isolated Ni(ads) on biaxially strained Cu(100) (ε = −1.5%, compressive)
functional: r²SCAN+rVV10
distance to the nearest Cu atom (at its lowest site): 2.36 Å
height above the clean surface's outermost atom (at its lowest site): 1.58 Å
Bader charge (at its lowest site): 0.02 e
magnitude of its Hirshfeld spin moment (at its lowest site): 0.96 μB